Simulation summary

According to a learned potential, on a structure that the potential relaxed and DFT didn't, GaMg3N (space group No. 221) has a mean atomic volume of the structure optimised with a machine-learned potential and not with DFT of 15.52 Å^3/atom, an energy of formation ΔEf from a machine-learned interatomic potential at the geometry optimized with that potential rather than DFT of -0.410 eV per atom and a ΔE_MLIP vs. competing phases (MLIP-relaxed, not DFT-relaxed) of 109 meV/atom.